{"formula": "Ba2PbSiSe6", "sg": "C2", "xc": "AM05", "remark": "doubtful: the cell and its end members may not have kept one structure", "energy of mixing ΔE_mix (reference states: BaSiSe3 and BaPbSe3, both in space group C2/m) [meV/atom]": 48.15}